With HSE06 on r2SCAN geometries, we obtain for a Ga atom (bonded to 4 O at 1.80 to 1.92 Å) (the higher in coupling of 2 such) in InGaZnO4 quenched into the amorphous state at 270 K ps⁻¹ (defect-free quenched configuration #2) (remark: such values missed their lab check; a learned potential made the glass) a nuclear quadrupole coupling constant C_Q of ⁷¹Ga of 17.2 MHz.